Computed values

orthorhombic PbZrO3, bismuth at the zirconium position; DFT-r2SCAN (remark: this charge state isn't settled); distance from the Bi atom to its nearest neighbour, O (charge +1) 2.08 Å; displacement of the Bi atom from the lattice site (charge +1) 0.07 Å; distance from the Bi atom to its nearest neighbour, O (charge -1) 2.27 Å; displacement of the Bi atom from the lattice site (charge -1) 0.07 Å; distance from the Bi atom to its nearest neighbour, O (charge -3) 2.28 Å; displacement of the Bi atom from the lattice site (charge -3) 0.44 Å
paratellurite (TeO2), bismuth at the tellurium position; DFT-r2SCAN; distance from the Bi atom to its nearest neighbour, O (charge +1) 2.16 Å; displacement of the Bi atom from the lattice site (charge +1) 0.47 Å; distance from the Bi atom to its nearest neighbour, O (charge -1) 2.14 Å; displacement of the Bi atom from the lattice site (charge -1) 0.25 Å
MgZnO2 (magnesium zinc oxide) [Pmc21], bismuth at the magnesium position, alloy with ordered site occupancies; DFT-HSE06 (remark: this charge state isn't settled); distance from the Bi atom to its nearest neighbour, O (charge +3) 1.99 Å; displacement of the Bi atom from the lattice site (charge +3) 0.13 Å; distance from the Bi atom to its nearest neighbour, O (charge +2) 2.10 Å; displacement of the Bi atom from the lattice site (charge +2) 0.05 Å